La2AgSi2 (P4/mbm, No. 127) / r²SCAN / product of resistivity and electron mean free path along the least favourable axis: 32.0 ×10⁻¹⁶ Ω m²
CaYIr4Ge4 (P4/mmm, No. 123) / r²SCAN / product of resistivity and electron mean free path along the least favourable axis: 23.0 ×10⁻¹⁶ Ω m²